Computed values

In4SnSe8 (R3m, no. 160), iodine-on-selenium substitution (next to 3 In), 1 in 16 / DFT-r2SCAN / lattice constant a 8.058 Å / lattice constant c 19.44 Å / mean distance from the doped site to its 3 nearest neighbours 3.045 Å / change in volume per atom 2.221 %
Y2Ir3Rh (R-3m, no. 166) / DFT-r2SCAN / lattice constant a 5.332 Å / lattice constant c 13.04 Å
Rb2CuAuCl6 (I4/mmm, no. 139) / DFT-HSE06 / lattice constant a 7.302 Å / lattice constant c 10.84 Å / density 3.703 g/cm³ / mean distance to the nearest neighbour 2.541 Å / shortest distance between two atoms 2.154 Å
B2 ruthenium monosilicide, lead-on-ruthenium substitution, 6.25% Pb / DFT-r2SCAN / lattice constant a 2.954 Å / mean distance from the doped site to its 8 nearest neighbours 2.725 Å / change in volume per atom 4.409 %